First-principles data

## Y$_3$Pt$_2$ZnIn$_3$ (No. 189)
r²SCAN results
shear modulus: 44.6 GPa
elastic modulus: 116 GPa
Poisson's ratio: 0.30
calculated density: 9.07 g/cm3
B: 95.5 GPa
universal elastic anisotropy index: 1.2

## Pd$_4$Al (No. 198)
r²SCAN results
shear modulus: 44.8 GPa
elastic modulus: 124 GPa
Poisson's ratio: 0.38
calculated density: 10.2 g/cm3
B: 177 GPa
universal elastic anisotropy index: 0.30

## Sr$_2$CaPd$_2$ (No. 71)
r²SCAN results
shear modulus: 12.8 GPa
elastic modulus: 34.0 GPa
Poisson's ratio: 0.33
calculated density: 4.84 g/cm3
B: 29.3 GPa
universal elastic anisotropy index: 3.8

## MgAl$_2$VO$_6$ (No. 1)
r²SCAN+U results
shear modulus: 118 GPa
elastic modulus: 300 GPa
Poisson's ratio: 0.27
calculated density: 4.07 g/cm3
B: 215 GPa
universal elastic anisotropy index: 0.26